Simulation summary

At the DFT (r2SCAN) level, tetragonal strontium hafnium oxide in I4/mcm shows a net spin moment of 0.0 μB per atom.
According to DFT (r2SCAN), CuNi$_3$O$_4$ in P4/mmm has a net spin moment of 0.0 μB per atom.
At the DFT (r2SCAN) level, Be$_4$Co$_3$S$_7$ in I-4m2 shows a net spin moment of 0.0 μB per atom.
According to DFT (r2SCAN), La$_2$NiO$_4$ in I4/mmm has a net spin moment of 0.0 μB per atom.
According to DFT (r2SCAN), Cr$_3$O$_2$ in Cccm has a net spin moment of 0.0 μB per atom.
According to DFT (r2SCAN), MnPdTe in F-43m has a net spin moment of 0.0 μB per atom.
At the DFT (r2SCAN) level, Sc$_2$N in R-3m shows a net spin moment of 0.0 μB per atom.
At the r²SCAN+U level, FeZrF6 in Immm shows a net spin moment of 0.0 μB per atom.
At the r²SCAN+rVV10 level, KBa$_4$Sb$_3$O in I4/mcm shows a net spin moment of 0.0 μB per atom.
According to DFT (r2SCAN), TiMn2Be in Fm-3m has a net spin moment of 1.0 μB per atom.
At the DFT (r2SCAN) level, Ba3Fe2O5Br2 in I4/mmm shows a net spin moment of 0.0 μB per atom.
At the DFT (r2SCAN) level, Ca4Mn4Si3C in P4mm shows a net spin moment of 0.0 μB per atom.
At the r²SCAN+U level, CrVO$_3$ in Cmcm shows a net spin moment of 0.0 μB per atom.
According to DFT (r2SCAN), RaFe2As2 in I4/mmm has a net spin moment of 0.0 μB per atom.
At the DFT (r2SCAN) level, ScNi$_4$B in P6/mmm shows a net spin moment of 0.0 μB per atom.
At the DFT (r2SCAN) level, MnFe$_4$Co$_5$ in P4/mmm shows a net spin moment of 2.4 μB per atom.
According to DFT (r2SCAN), LaCoO$_2$F in P4/mmm has a net spin moment of 0.0 μB per atom.